Relaxed structures from a DFT study of the aqueous equilibrium [Hf(C6H4O2)(OH)4]²⁻ + C6H6O2 ⇌ [Hf(C6H4O2)2(OH)2]²⁻ + 2 H2O; ligand, in any protonation state: catecholate

They can include metastable forms and fragments. Learned potentials proposed many of the starting structures.

A dissolved species (12 C, 10 H, 1 Hf and 6 O atoms, charge -2, singlet), relaxed in B3LYP-D4 in a continuum of water:
29
pbc="F F F"
Hf -0.732 -1.149 1.108
O -2.514 -0.218 0.394
C -2.501 1.118 0.236
C -3.569 1.865 -0.269
C -3.454 3.262 -0.392
C -2.274 3.906 -0.011
C -1.194 3.163 0.5
C -1.296 1.774 0.627
O -0.328 0.977 1.102
H -4.488 1.35 -0.564
H -4.293 3.84 -0.789
H -2.185 4.991 -0.108
H -0.267 3.66 0.801
O 1.352 -1.525 1.415
C 2.135 -1.58 0.323
C 3.521 -1.755 0.349
C 4.248 -1.803 -0.854
C 3.588 -1.677 -2.079
C 2.193 -1.501 -2.118
C 1.46 -1.451 -0.928
O 0.131 -1.286 -0.855
H 4.028 -1.853 1.314
H 5.333 -1.94 -0.826
H 4.154 -1.714 -3.015
H 1.668 -1.401 -3.072
O -1.657 -2.98 0.842
O -0.94 -1.262 3.143
H -1.865 -3.296 -0.047
H -0.257 -1.517 3.776

A dissolved species (12 C, 10 H, 1 Hf and 6 O atoms, charge -2, singlet), relaxed in B3LYP-D4 in a continuum of water:
29
pbc="F F F"
Hf -1.187 -1.023 0.784
O 0.959 -0.894 0.794
C 1.616 -1.573 -0.157
C 3.005 -1.567 -0.325
C 3.592 -2.317 -1.361
C 2.794 -3.07 -2.225
C 1.396 -3.084 -2.065
C 0.801 -2.344 -1.04
O -0.521 -2.296 -0.801
H 3.622 -0.974 0.356
H 4.678 -2.307 -1.485
H 3.251 -3.652 -3.03
H 0.761 -3.671 -2.736
O -1.403 0.718 1.999
C -1.4 1.915 1.383
C -1.479 3.144 2.042
C -1.47 4.341 1.302
C -1.383 4.304 -0.091
C -1.304 3.072 -0.765
C -1.313 1.875 -0.041
O -1.243 0.652 -0.584
H -1.547 3.161 3.134
H -1.532 5.3 1.825
H -1.375 5.235 -0.666
H -1.235 3.034 -1.856
O -3.088 -1.642 0.336
O -1.164 -2.144 2.52
H -3.368 -2.17 -0.422
H -0.464 -2.024 3.176

A dissolved species (12 C, 12 H, 1 Hf and 7 O atoms, charge -2, singlet), relaxed in B3LYP-D4 in a continuum of water:
32
pbc="F F F"
Hf -0.081 1.486 -1.427
O -0.905 1.224 0.6
C -2.093 0.596 0.68
C -2.753 0.312 1.879
C -3.991 -0.355 1.863
C -4.565 -0.738 0.648
C -3.908 -0.461 -0.564
C -2.675 0.201 -0.561
O -1.975 0.503 -1.666
H -2.293 0.618 2.824
H -4.501 -0.572 2.805
H -5.527 -1.256 0.634
H -4.349 -0.759 -1.52
O 0.954 -0.295 1.764
C 1.992 -0.799 1.037
C 3.087 -1.333 1.725
C 4.173 -1.884 1.035
C 4.165 -1.9 -0.363
C 3.074 -1.368 -1.059
C 1.969 -0.815 -0.386
O 0.923 -0.325 -1.053
H 3.074 -1.308 2.818
H 5.018 -2.296 1.592
H 5.008 -2.324 -0.917
H 3.053 -1.375 -2.152
O 0.331 1.246 -3.441
O -0.907 3.367 -1.654
O 1.585 2.426 -0.611
H -0.433 4.186 -1.465
H -0.037 1.876 -4.075
H 2.285 1.892 -0.209
H 0.303 0.23 1.22

A dissolved species (12 C, 14 H, 1 Hf and 8 O atoms, charge -2, singlet), relaxed in B3LYP-D4 in a continuum of water:
35
pbc="F F F"
Hf 1.572 1.927 0.582
O -1.524 1.613 2.626
C -1.973 0.719 1.701
C -3.022 -0.137 2.056
C -3.538 -1.062 1.141
C -3.003 -1.13 -0.149
C -1.954 -0.279 -0.512
C -1.414 0.652 0.394
O -0.408 1.456 0.046
H -3.43 -0.064 3.068
H -4.357 -1.722 1.44
H -3.395 -1.846 -0.875
H -1.521 -0.325 -1.513
O 1.331 -1.875 0.677
C 1.152 -1.751 -0.667
C 0.53 -2.795 -1.36
C 0.317 -2.721 -2.742
C 0.734 -1.585 -3.442
C 1.368 -0.541 -2.759
C 1.597 -0.598 -1.372
O 2.213 0.401 -0.73
H 0.2 -3.668 -0.791
H -0.176 -3.546 -3.261
H 0.571 -1.508 -4.52
H 1.703 0.352 -3.294
O 3.502 2.464 1.115
O 1.555 3.428 -0.856
O 1.622 0.321 2.009
O 0.613 3.077 2.083
H 3.975 1.998 1.818
H 2.327 3.98 -1.038
H 1.47 -0.987 1.152
H 0.989 0.376 2.738
H -0.724 2.148 2.33
H 1.099 3.231 2.905

A dissolved species (12 C, 10 H, 1 Hf and 6 O atoms, charge -2, singlet), relaxed in B3LYP-D4 in a continuum of water:
29
pbc="F F F"
Hf -1.501 0.752 -0.455
O -0.814 -0.419 1.229
C -0.306 0.257 2.268
C 0.231 -0.332 3.419
C 0.735 0.475 4.454
C 0.704 1.868 4.342
C 0.167 2.472 3.19
C -0.336 1.679 2.155
O -0.872 2.16 1.018
H 0.251 -1.423 3.499
H 1.153 0.006 5.349
H 1.097 2.494 5.147
H 0.137 3.561 3.091
O -1.524 -1.012 -1.666
C -0.377 -1.351 -2.282
C -0.206 -2.496 -3.065
C 1.036 -2.755 -3.671
C 2.103 -1.87 -3.494
C 1.943 -0.716 -2.707
C 0.712 -0.448 -2.098
O 0.457 0.619 -1.328
H -1.048 -3.182 -3.198
H 1.162 -3.653 -4.282
H 3.069 -2.072 -3.966
H 2.772 -0.018 -2.561
O -1.959 2.345 -1.695
O -3.483 0.392 -0.08
H -1.252 2.894 -2.06
H -4.052 -0.225 -0.558

A dissolved species (12 C, 10 H, 1 Hf and 6 O atoms, charge -2, singlet), relaxed in B3LYP-D4 in a continuum of water:
29
pbc="F F F"
Hf -0.724 -1.202 1.093
O -2.485 -0.269 0.323
C -2.477 1.071 0.206
C -3.527 1.826 -0.323
C -3.421 3.227 -0.396
C -2.267 3.868 0.06
C -1.203 3.119 0.595
C -1.297 1.725 0.673
O -0.343 0.921 1.163
H -4.427 1.313 -0.676
H -4.247 3.81 -0.812
H -2.184 4.957 0.003
H -0.296 3.612 0.954
O 1.358 -1.589 1.389
C 2.144 -1.61 0.298
C 3.529 -1.794 0.323
C 4.26 -1.805 -0.879
C 3.606 -1.632 -2.101
C 2.212 -1.446 -2.138
C 1.474 -1.433 -0.95
O 0.146 -1.264 -0.876
H 4.032 -1.928 1.286
H 5.344 -1.949 -0.851
H 4.174 -1.64 -3.035
H 1.691 -1.31 -3.09
O -1.665 -3.016 0.837
O -0.955 -1.342 3.132
H -2.09 -3.281 0.011
H -0.363 -0.939 3.78

A dissolved species with 12 outer waters (12 C, 34 H, 1 Hf and 18 O atoms, charge -2, singlet), relaxed in B3LYP-D4 in a continuum of water:
65
pbc="F F F"
Hf -0.037 -0.221 0.092
O -2.022 0.239 -0.601
C -2.225 1.478 -1.109
C -3.443 1.925 -1.623
C -3.543 3.229 -2.137
C -2.429 4.073 -2.138
C -1.2 3.629 -1.623
C -1.094 2.336 -1.104
O 0.028 1.808 -0.584
H -4.305 1.254 -1.62
H -4.497 3.579 -2.54
H -2.509 5.086 -2.542
H -0.322 4.281 -1.619
O 2.077 -0.232 0.341
C 2.843 -0.46 -0.744
C 4.238 -0.393 -0.753
C 4.94 -0.651 -1.943
C 4.249 -0.973 -3.114
C 2.845 -1.04 -3.114
C 2.141 -0.782 -1.936
O 0.796 -0.816 -1.829
H 4.768 -0.142 0.169
H 6.032 -0.599 -1.947
H 4.798 -1.174 -4.038
H 2.293 -1.29 -4.024
O -0.633 -2.189 0.38
O -0.176 0.278 2.072
H -0.729 -2.724 -0.432
H 0.215 -0.325 2.737
O 1.367 2.482 2.748
H 1.702 2.811 1.884
H 0.745 1.757 2.498
O -0.573 -3.161 -2.364
H 0.044 -2.399 -2.272
H -1.421 -2.705 -2.564
O -1.63 -1.754 4.574
H -0.675 -1.609 4.418
H -1.964 -2.13 3.723
O 1.103 -3.495 1.978
H 1.942 -3.564 1.5
H 0.485 -3.034 1.347
O 3.118 0.221 2.818
H 2.83 0.012 1.893
H 2.669 1.078 2.982
O 2.201 3.198 0.127
H 2.947 2.617 -0.085
H 1.402 2.712 -0.213
O -3.913 -0.253 1.391
H -3.483 0.191 2.16
H -3.28 -0.101 0.651
O -2.634 -2.655 2.148
H -1.885 -2.549 1.505
H -3.216 -1.896 1.919
O -0.633 0.247 -3.89
H -0.075 -0.104 -3.15
H -0.889 1.136 -3.598
O -2.412 0.796 3.512
H -1.606 0.742 2.937
H -2.304 -0.008 4.064
O 1.179 -1.499 3.88
H 1.934 -0.915 3.629
H 1.219 -2.247 3.235
O -2.702 -1.361 -2.788
H -2.587 -0.919 -1.916
H -2.105 -0.827 -3.357

A dissolved species with 12 outer waters (12 C, 34 H, 1 Hf and 18 O atoms, charge -2, singlet), relaxed in B3LYP-D4 in a continuum of water:
65
pbc="F F F"
Hf 0.605 -0.642 -0.585
O -1.282 0.19 -1.208
C -1.388 1.543 -1.239
C -2.542 2.229 -1.619
C -2.553 3.635 -1.6
C -1.414 4.341 -1.203
C -0.248 3.655 -0.824
C -0.227 2.256 -0.841
O 0.831 1.504 -0.497
H -3.426 1.665 -1.926
H -3.457 4.172 -1.897
H -1.424 5.434 -1.188
H 0.649 4.199 -0.516
O 2.717 -0.856 -0.351
C 3.478 -0.807 -1.462
C 4.873 -0.859 -1.471
C 5.563 -0.81 -2.695
C 4.859 -0.71 -3.898
C 3.454 -0.653 -3.897
C 2.761 -0.698 -2.685
O 1.421 -0.65 -2.566
H 5.413 -0.941 -0.523
H 6.656 -0.851 -2.7
H 5.399 -0.673 -4.848
H 2.894 -0.571 -4.832
O -0.186 -2.525 -0.868
O 0.542 -0.784 1.481
H -0.239 -2.816 -1.796
H 1.373 -0.529 1.927
O 2.386 2.601 1.441
H 1.862 2.229 0.686
H 1.692 2.899 2.073
O -1.096 0.954 2.777
H -0.531 0.343 2.23
H -1.156 0.496 3.65
O -1.132 -0.575 5.085
H -2.03 -0.813 5.364
H -0.809 -1.357 4.559
O -2.244 -4.173 2.686
H -3.057 -3.958 3.168
H -2.4 -3.844 1.756
O -0.167 -2.53 3.477
H 0.047 -1.97 2.69
H -0.907 -3.118 3.194
O -3.63 -0.766 -0.084
H -3.724 -0.166 0.692
H -2.805 -0.452 -0.52
O 3.282 0.063 2.155
H 3.254 -0.315 1.243
H 3.023 1.003 2.008
O 0.247 3.305 3.093
H 0.477 3.37 4.032
H -0.257 2.454 3.012
O -2.558 -3.284 0.172
H -1.662 -3.044 -0.192
H -3.038 -2.422 0.167
O -2.411 -1.013 -3.401
H -2.023 -0.556 -2.613
H -2.553 -0.307 -4.049
O -0.098 -2.518 -3.896
H 0.529 -1.857 -3.515
H -0.962 -2.052 -3.834
O -3.697 1.073 1.983
H -2.748 1.04 2.271
H -4.204 0.813 2.766

A dissolved species with 12 outer waters (12 C, 36 H, 1 Hf and 19 O atoms, charge -2, singlet), relaxed in B3LYP-D4 in a continuum of water:
68
pbc="F F F"
Hf -0.837 -0.006 -0.68
O 1.153 0.201 -1.497
C 2.136 -0.51 -0.914
C 3.499 -0.335 -1.166
C 4.442 -1.114 -0.474
C 4.024 -2.066 0.459
C 2.655 -2.25 0.718
C 1.714 -1.474 0.04
O 0.379 -1.553 0.232
H 3.817 0.416 -1.893
H 5.508 -0.97 -0.671
H 4.76 -2.67 0.996
H 2.316 -2.984 1.453
O 0.49 3.487 -0.601
C 1.32 2.976 0.359
C 2.564 3.579 0.563
C 3.445 3.083 1.531
C 3.079 1.975 2.301
C 1.833 1.371 2.102
C 0.938 1.854 1.136
O -0.257 1.27 0.928
H 2.835 4.438 -0.055
H 4.417 3.563 1.676
H 3.761 1.576 3.056
H 1.532 0.5 2.69
O -1.321 1.77 -1.65
O -1.502 -1.211 -2.264
O -2.563 -0.468 0.346
H -2.472 -1.216 -2.356
H -2.852 -0.105 1.212
H -1.168 1.853 -2.615
H -0.218 2.838 -0.877
O -3.461 3.088 -0.734
H -2.68 2.612 -1.137
H -3.441 3.976 -1.121
O 1.83 2.375 -2.94
H 1.646 1.54 -2.431
H 1.513 3.062 -2.326
O -2.862 -3.168 0.766
H -2.824 -2.19 0.61
H -2.27 -3.518 0.066
O -0.42 -0.787 -4.66
H -0.843 -0.991 -3.775
H -1.016 -1.168 -5.321
O -0.838 -3.666 -1.195
H -0.259 -3.19 -0.565
H -1.148 -2.903 -1.743
O -0.529 1.975 -4.389
H 0.351 2.173 -3.993
H -0.498 1.006 -4.57
O -0.64 -2.711 2.414
H -1.496 -2.984 2.009
H -0.181 -2.267 1.648
O 0.854 -4.982 2.866
H 0.319 -4.168 2.694
H 1.411 -5.074 2.079
O -4.41 -0.901 -1.602
H -3.824 -0.727 -0.82
H -4.783 -1.779 -1.437
O -3.339 0.569 2.837
H -3.028 1.465 2.563
H -2.585 0.182 3.341
O -1.153 -0.61 4.08
H -1.317 -0.967 4.965
H -0.963 -1.401 3.512
O -2.268 2.902 1.787
H -1.509 2.344 1.484
H -2.768 3.064 0.955

A dissolved species with 12 outer waters (12 C, 36 H, 1 Hf and 19 O atoms, charge -2, singlet), relaxed in B3LYP-D4 in a continuum of water:
68
pbc="F F F"
Hf -0.649 -0.248 -0.295
O 1.248 0.092 -1.263
C 2.33 -0.462 -0.692
C 3.649 -0.166 -1.045
C 4.71 -0.788 -0.366
C 4.454 -1.703 0.658
C 3.13 -2.007 1.02
C 2.072 -1.389 0.353
O 0.766 -1.595 0.647
H 3.839 0.559 -1.842
H 5.741 -0.549 -0.643
H 5.282 -2.185 1.185
H 2.915 -2.716 1.824
O 0.21 3.363 -0.797
C 1.206 3.095 0.104
C 2.358 3.886 0.089
C 3.397 3.65 0.997
C 3.28 2.616 1.931
C 2.127 1.824 1.951
C 1.077 2.045 1.046
O -0.026 1.278 1.056
H 2.431 4.69 -0.648
H 4.292 4.276 0.97
H 4.086 2.419 2.642
H 2.021 1.006 2.667
O -1.49 1.406 -1.291
O -1.307 -1.459 -1.823
O -2.122 -0.883 1.01
H -1.435 -1.05 -2.698
H -2.223 -0.49 1.898
H -1.635 1.27 -2.245
H -0.443 2.603 -0.913
O 0.16 -1.57 3.338
H 0.415 -1.534 2.383
H -0.464 -2.314 3.365
O -4.508 -1.036 -0.164
H -3.608 -0.97 0.269
H -4.326 -0.965 -1.113
O -4.143 -3.875 0.195
H -3.506 -3.815 0.944
H -4.399 -2.94 0.039
O 1.154 3.748 -3.363
H 2.028 4.159 -3.288
H 0.826 3.682 -2.435
O -2.143 0.103 3.726
H -2.098 1 3.323
H -1.244 -0.281 3.656
O -1.411 0.405 -4.022
H -0.443 0.63 -4.054
H -1.75 0.558 -4.916
O 1.229 0.989 -3.791
H 1.3 0.657 -2.857
H 1.262 1.968 -3.702
O -2.138 2.477 2.235
H -2.843 2.336 1.566
H -1.336 2.104 1.788
O 0.011 -4.24 0.469
H 0.323 -3.304 0.512
H -0.615 -4.25 -0.295
O -1.902 -4.058 -1.561
H -2.724 -4.052 -1.023
H -1.703 -3.093 -1.711
O -3.829 1.964 0.002
H -4.26 1.092 0.054
H -2.998 1.782 -0.513
O -2.122 -3.408 2.1
H -2.111 -2.496 1.713
H -1.369 -3.844 1.641
